Computed values

## diamond (C), substitutional B next to substitutional O, charge 0, spin 1/2, about Cs symmetry, nucleus: C with 3 C at 1.48 Å, with the most spin
hybrid DFT (HSE06) results
principal ¹³C hyperfine value (smallest in size): 77.3 MHz
principal ¹³C hyperfine value (middle in size): 77.3 MHz
principal ¹³C hyperfine value (largest in size): 316 MHz
core-polarization part of the isotropic ¹³C hyperfine coupling: -95.1 MHz

## 4H-SiC in P6_3mc, P substituting for C next to vanadium substituting for Si, 4H polytype, charge +1, spin 1/2, on the quasi-cubic site of C and the quasi-cubic site of Si, about Cs symmetry, nucleus: C with 4 Si at 1.86 to 1.89 Å, 4.03 Å from the atom with the most spin, mean of 2 alike
hybrid DFT (HSE06) results
principal ¹³C hyperfine value (smallest in size): 5.77 MHz
principal ¹³C hyperfine value (middle in size): 5.92 MHz
principal ¹³C hyperfine value (largest in size): 8.64 MHz
core-polarization part of the isotropic ¹³C hyperfine coupling: -0.64 MHz